Calculated properties

compound  symmetry  case  method  result
In3Al2P4Sb  Imm2  under uniaxial strain of +1.6% in the [100] direction  HSE06  calculated smallest direct gap 1.403 eV; energy relative to the unstrained cell 1.981 meV/atom; uniaxial stress, positive in tension 1.572 GPa
Mo3WN4  P-6m2  -  HSE06  density of states within about 0.2 eV of the Fermi level 0.373 states/eV per atom